Calculated properties

MnCo3Al4 in P4/mmm by r2SCAN => volume dependence of the magnetic moment, ∂ln m/∂ln V 2.95, hydrostatic bulk modulus 140 GPa
Sc3CoRuGa4 in P-6 by r2SCAN => volume dependence of the magnetic moment, ∂ln m/∂ln V 2.72, hydrostatic bulk modulus 112 GPa